Within transition-state theory on HSE06-D3(BJ)//r2SCAN+rVV10, the reaction C5H13O2Si* + H2O → C5H14O3Si + H* at a full inhibitor layer of trimethoxy(propyl)silane (bound by Si(nPr)(OMe)3 + H* → SiC5H13O2* + CH4O; 2.8 per nm²) on amorphous SiO2 surface bearing 4.1 OH groups per nm² (lateral cell area 1.45 nm², under 10 Pa of gas) (remark: r2SCAN+rVV10 missed its lab check on layers' densities and losses; one patch of a glass that a learned potential made; the loss may only thin the layer; the slab has a lower form) is found to have a log10 of the net rate per site in s⁻¹, ignoring competing reactions (150 °C) of -12.5, a log10 of the net rate per site in s⁻¹, ignoring competing reactions (250 °C) of -10.1, a log10 of the net rate per site in s⁻¹, ignoring competing reactions (350 °C) of -8.5 and a log10 of the net rate per site in s⁻¹, ignoring competing reactions (450 °C) of -7.3.

Within transition-state theory on ωB97M-V//r2SCAN+rVV10, the reaction N-H* + Ru(EtCp)2 → N-Ru(EtCp)* + EtCpH (Ru(EtCp)2 = bis(ethylcyclopentadienyl)ruthenium) at a full inhibitor layer of acetylacetone (enol) (bound by Hacac + NH2* → C5H7O2* + NH3; 3.4 per nm²) on NH2/NH-terminated amorphous Si3N4 (4.3 NH2/nm², 4.3 NH/nm²) (lateral cell area 1.16 nm², under 10 Pa of gas) (remark: not checked against measurements; from a constrained structure, not a true saddle; its edge-sharing tetrahedra may be unusually reactive; one patch of a glass that a learned potential made; the final products' energy is unknown; the slab has a lower form; with estimated vibrations) is found to have a log10 of the net rate per site in s⁻¹, ignoring competing reactions (150 °C) of -71.3, a log10 of the net rate per site in s⁻¹, ignoring competing reactions (250 °C) of -57.9 and a log10 of the net rate per site in s⁻¹, ignoring competing reactions (350 °C) of -48.9.